DFT results

Ti substituting for Nb in NbN (space group I41md) (1 in 18) was studied in r2SCAN meta-GGA, where its lattice constant a equals 2.895 Å, its lattice constant c equals 10.30 Å, its mean distance from the doped site to its 6 nearest neighbours equals 2.218 Å and its change in volume per atom equals -0.662 %.

Within DFT-LDA, MgZnO2 (space group P3m1) is found to have a lattice constant a of 3.230 Å and a lattice constant c of 20.30 Å.

Within PBE+D3(BJ), the Bi(Pb) defect (site 2 of 2) in Pb2SnI6 (space group P3m1) (on 1 of 8 sublattice sites) is found to have a lattice constant a of 4.557 Å, a lattice constant c of 20.77 Å, a mean distance from the doped site to its 6 nearest neighbours of 3.188 Å and a change in volume per atom of 0.327 %.

The P(Si) defect (next to 2 Si and 2 Sn) in SnSi3 (space group P2/m) (P doping level: 8.33%) was studied in r2SCAN meta-GGA, where its lattice constant a equals 5.605 Å, its lattice constant b equals 4.030 Å, its lattice constant c equals 8.177 Å, its mean distance from the doped site to its 4 nearest neighbours equals 2.478 Å and its change in volume per atom equals -0.921 %.

HfMoN2 (space group P-6m2) was studied in DFT (PBEsol), where its lattice constant a equals 2.975 Å and its lattice constant c equals 5.514 Å.

Within DFT (PBEsol), the Ga(Pd) defect in face-centered cubic Pd (on 1 of 27 sublattice sites) is found to have a lattice constant a of 3.870 Å, a mean distance from the doped site to its 12 nearest neighbours of 2.715 Å and a change in volume per atom of -0.213 %.

Within DFT (PBEsol), aphthitalite (K3NaS2O8) is found to have a lattice constant a of 5.668 Å, a lattice constant c of 7.293 Å, a density of 2.720 g/cm³, a mean distance to the nearest neighbour of 1.806 Å and a mean distance from S to its 4 nearest neighbours of 1.489 Å. As measured, it has a = 5.67, c = 7.34 Å and a density of 2.7 g/cm³ (glaserite (aphthitalite)).

Within DFT (PBE), MgZnSe2 (space group P6_3mc) is found to have a lattice constant a of 4.144 Å, a lattice constant c of 13.59 Å, a density of 4.070 g/cm³, a mean distance to the nearest neighbour of 2.512 Å and a shortest distance between two atoms of 2.484 Å.